Nb<sub>4</sub>Ta<sub>5</sub>Ti [C2/m]; r2SCAN; states at Fermi level with spin-orbit coupling: 1.44 per eV per atom; cohesive energy with spin-orbit coupling: 6.75 eV/atom
Au<sub>7</sub>Ga<sub>3</sub> [P6<sub>3</sub>mc]; r2SCAN; mean Bader basin volume (Au): 20.3 Å³; mean Bader basin volume (Ga): 12.4 Å³